Calculated properties

| crystal | case | theory | remark | result |
|---|---|---|---|---|
| gas-phase reaction RuO4 + B(OH)(OSiH3)2 → RuO3(OB(OSiH3)2)(OH) | second reactant: a molecular model of boron's hydroxyl; surface modeled: silica | ωB97X-D3(BJ) | - | entropy of activation at 298 K with respect to the free reactants (singlet channel, 1 bar standard state) -153.4 J/(mol K); ΔZPVE from the separated reactants to the singlet TS -8.7 kJ mol⁻¹ |
| gaseous RhMeCl2 | name: dichloro(methyl)rhodium | ωB97M-V//ωB97X-D3(BJ) | not checked against measurements | vertical electron detachment energy of the anion 3.54 eV |